Computed values

Crystal; Space group; Case; Functional; Remark; Energy relative to the unstrained cell [meV/atom]
GeSiN2O; Cc; biaxial ε∥ = +3%, (001) plane; PBE; doubtful; 18.77